First-principles data

According to r²SCAN+rVV10, Pt2Si(100) (I4/mmm)/AgIn5Se8(001) (P-42m) (remark: this method failed a lab check: work of separation) has a work of separation per unit area of 0.80 J m⁻².